[r2SCAN+rVV10 shifted to the HSE06 gap] Tl3PrDy2Te6 in #12: refractive index n_b at 589 nm = 3.54, refractive index for 589 nm light polarised at an angle of 4° to the a-axis = 3.55, n (λ = 589 nm, E nearly ⊥ ab) = 3.58
[r2SCAN+rVV10 shifted to the HSE06 gap] RbTlAu2Se2 in #38: refractive index along the a axis at 589 nm = 3.11, refractive index n_b at 589 nm = 2.76, index of refraction for c-polarized light (589 nm) = 2.96
[r2SCAN+rVV10 shifted to the HSE06 gap] TmHIBr in R3m: refractive index at 589 nm (E ⊥ c) = 2.33, index of refraction for c-polarized light (589 nm) = 2.26
[r2SCAN shifted to the HSE06 gap] MnInTiSe3 in #11: n at 589 nm along the indicatrix axis 38° from the crystallographic c axis = 3.82, refractive index n_b at 589 nm = 4.06, refractive index for 589 nm light polarised at an angle of 24° to the a-axis = 4.24
[r2SCAN shifted to the HSE06 gap] K2SnO3 in #62: refractive index along the a axis at 589 nm = 1.77, refractive index n_b at 589 nm = 1.73, index of refraction for c-polarized light (589 nm) = 1.73
[r2SCAN+U shifted to the HSE06 gap] Na3LiCoTeO6 in C2: n(589 nm, E ⊥ ab) = 1.78, refractive index n_b at 589 nm = 1.84, refractive index along the a axis at 589 nm = 1.84
[r2SCAN shifted to the HSE06 gap] RbLu(SeO4)2 in P-3: refractive index at 589 nm (E ⊥ c) = 1.64, index of refraction for c-polarized light (589 nm) = 1.67
[r2SCAN+rVV10 shifted to the HSE06 gap] NbSeO5 in #1: principal refractive index at 589 nm (28° from b) = 1.95, refractive index for 589 nm light polarised at an angle of 33° to the a-axis = 2.10, n at 589 nm along the indicatrix axis 6° from the crystallographic c axis = 2.25
[r2SCAN shifted to the HSE06 gap] Ag2PdF5 in C2/c: index of refraction for 589 nm light polarized perpendicular to the bc-plane = 1.97, refractive index n_b at 589 nm = 2.02, index of refraction for c-polarized light (589 nm) = 2.60
[r2SCAN+rVV10 shifted to the HSE06 gap] Ga2Se2S in #109: refractive index at 589 nm (E ⊥ c) = 2.47, index of refraction for c-polarized light (589 nm) = 2.45
[r2SCAN+rVV10 shifted to the HSE06 gap] Cs2PtCl3F in #38: refractive index along the a axis at 589 nm = 1.65, refractive index n_b at 589 nm = 1.79, index of refraction for c-polarized light (589 nm) = 1.73
[r2SCAN shifted to the HSE06 gap] Ba2AgOsO6 in #87: refractive index at 589 nm (E ⊥ c) = 3.44, index of refraction for c-polarized light (589 nm) = 2.54